Computed values

r²SCAN predicts that AuSbAs2 (R3m) has an As 4s electron count per atom (filled states) of 1.8, an As 4s-band center vs. E_F (occupied states) of -10.86 eV, an As 4p electron count per atom (filled states) of 3.3 and an As 4p-band center vs. E_F (occupied states) of -3.65 eV.
r²SCAN predicts that Y₂TiIr₄P₃ (No. 115) has an Y 4d electron count per atom (filled states) of 2.2, an Y 4d-band center vs. E_F (occupied states) of -3.16 eV, a Ti 3d electron count per atom (filled states) of 2.9, a Ti 3d-band center vs. E_F (occupied states) of -2.54 eV, an Ir 5d electron count per atom (filled states) of 7.9 and an Ir 5d-band center vs. E_F (occupied states) of -3.65 eV.
r²SCAN gives LaPtGe (Imm2) a Ge 4s electron count per atom (filled states) of 1.4, a Ge 4s-band center vs. E_F (occupied states) of -8.82 eV, a Ge 4p electron count per atom (filled states) of 2.8 and a Ge 4p-band center vs. E_F (occupied states) of -3.07 eV.
r²SCAN predicts that La₂Ta₃Ge₄ (No. 14) has a Ge 4s electron count per atom (filled states) of 1.3, a Ge 4s-band center vs. E_F (occupied states) of -8.91 eV, a Ge 4p electron count per atom (filled states) of 2.9 and a Ge 4p-band center vs. E_F (occupied states) of -2.98 eV.